rhombohedral CaLuAgTe3 in R3m
functional: HSE06
calculated electronic band gap: 1.56 eV

LuY2Ga3O9 in P63cm, temperature: 300
functional: Boltzmann equation in r2SCAN
average lattice thermal conductivity at room temperature (r2SCAN): 12.1 W m-1 K-1
300 K lattice thermal conductivity (LTC) in the lowest-κ direction from r2SCAN Boltzmann transport calculations: 10.63 W m-1 K-1
ratio of κL in the most conductive direction to that in the least conductive at room temperature (Boltzmann transport, r²SCAN): 1.43
average relative linewidth ⟨Γ/ω⟩ at room temperature from the r2SCAN phonon Boltzmann equation: 2.47 %
wave-like tunneling fraction of the lattice thermal conductivity at room temperature from the Boltzmann transport equation with r2SCAN: 4.99 %

monoclinic ZrBi3N in P2/m, wavelength: 633, thickness: 10
functional: r2SCAN, from the optical spectrum
intraband plasma frequency: 2.84 eV

NiMn2N3 in Immm
functional: r²SCAN
K0: 234 GPa

trigonal Mo2AsTe4 in P-3m1
functional: r2SCAN+rVV10
K0: 38 GPa

ZrTiIr2As2 in P-4m2
functional: HSE06
calculated electronic band gap: 1.40 eV

orthorhombic Hf2ReH in Immm
functional: Meep, on r2SCAN
extinction ratio of the wire grid at 248 nm: 29.6 dB
optical transmission through the wire-grid polarizer (WGP) at 248 nm: 48 %

K2HfTe2Cl in P-3m1
functional: r2SCAN+rVV10
shear modulus G: 20 GPa
E: 50 GPa

Ti2Ni-type Hf2Ni
functional: r²SCAN
K0: 129 GPa

Zr3B3N in Cmcm
functional: PBEsol
formation energy from the elements: -1.24 eV atom⁻¹

delafossite AgCrO2 in R-3m
functional: r²SCAN
shear modulus G: 46 GPa
E: 127 GPa

(10-11)-oriented hexagonal SrClF3 surface in P-6m2
functional: r²SCAN
remark: may be polar
γ_surf: 0.66 J/m²

(001)-oriented tetragonal CuHg2AlTe4 surface in I-42m
functional: r²SCAN
E_vac − E_VBM: 4.95 eV

wulfenite (PbMoO4) in I41/a, temperature: 300
functional: derived from AMSET without the carriers' screening of phonons (r2SCAN's bands fitted to HSE06's, with spin-orbit coupling), and from the phonons' Boltzmann equation (r2SCAN)
dimensionless figure of merit at 900 K, optimised over electron concentration, with the phonon thermal conductivity scaled from 300 K: 0.59

orthorhombic RbCu2I3 in Cmcm
functional: r2SCAN+rVV10
mean atomic volume: 33.1 Å³/atom

(100)-oriented cubic TlBiSe2 surface in Fd-3m
functional: r²SCAN
γ_surf: 0.19 J/m²

monoclinic Na2NiTiO4 in P2/m
functional: HSE06, on the structure from r2SCAN, of the electrons alone, at long wavelengths
refractive index: 1.981
Δn: 0.372

monoclinic AgBi3O6 in P21/c, temperature: 300
functional: Boltzmann equation in PET-MAD, on a structure that the potential relaxed and DFT didn't
average phonon linewidth as a percentage of frequency at room temperature from a BTE calculation with a machine learning potential (MLP): 12.96 %

Li4CuAgSb2 in P2/m
functional: Meep, on r2SCAN+rVV10
extinction ratio of the wire grid at 365 nm: 31.4 dB
optical transmission through the wire-grid polarizer (WGP) at 365 nm: 65 %

orthorhombic CrB in Cmcm
functional: PBEsol
density: 6.41 g/cm^3
energy relative to the most stable decomposition products: 10 meV atom⁻¹
density of states at the Fermi level: 0.67 per eV per atom
expt.: density = 6.2 g/cm³ (single crystal)

orthorhombic YB in Cmcm, spin-orbit: if heavy
functional: r2SCAN with the coupling to phonons
r2SCAN electronic specific heat coefficient γ, including any spin-orbit correction: 4.00 mJ/(mol K²)

Al2BiAs in I-42d
functional: HSE06+D3
calculated electronic band gap: 1.49 eV

hexagonal Mg(OH)Br in P63mc
functional: r2SCAN+rVV10
vdW-corrected r2SCAN phonon thermal conductivity κph in the direction of best heat conduction at room temperature: 6.7 W m-1 K-1

CdGa2SiP4 in I-42m
functional: r²SCAN
energy relative to the most stable decomposition products: 13 meV atom⁻¹

tetragonal MnCo4 in I4/mmm
functional: r²SCAN
magnetic moment: 2.20 μ_B/atom

rhombohedral Ba6WO6F6 in R-3
functional: r²SCAN
magnetic moment: 0.00 μ_B/atom

monoclinic MnCoP8 in C2/c
functional: PBEsol
density: 4.19 g/cm^3
energy relative to the most stable decomposition products: 43 meV atom⁻¹
density of states at the Fermi level: 0.03 per eV per atom

monoclinic BiSbSe3 in P2/m
functional: r2SCAN+rVV10
density: 6.68 g/cm^3
cohesive energy: 3.03 eV atom⁻¹

bunsenite (NiO), temperature: 300
functional: Boltzmann equation in the hybrid HSE06
phonon ⟨Γ/ω⟩ at room temperature (HSE06, BTE): 1.52 %
off-diagonal share of the lattice thermal conductivity at room temperature in an HSE06 BTE calculation: 0.37 %

GaAl2N3 in I-4m2
functional: HSE06
mean atomic volume: 10.7 Å³/atom

cubic BaSrTiSnO6 in F-43m
functional: PBE0
magnetic moment: 0.00 μ_B/atom

Nb3TcSi8 in C222
functional: r²SCAN
formation energy from the elements: -0.45 eV atom⁻¹